Crystal & Case & Method & Remark & Vacuum level of the positively polarized surface relative to the negatively polarized surface [eV] \\
\hline
free-standing Hf₀.₅Zr₀.₅O₂ slab (parent phase: polar orthorhombic Pca21, orientation: (111), cation layers: 5) & P_s along c, interleaved Hf and Zr atomic layers, H⁺(ads) on the negative surface and OH⁻(ads) on the positive, 2 each per 45 Å² cell & r2SCAN on r2SCAN+rVV10 geometries & not checked against measurements; sensitive to the arrangement of H & 0.05 \\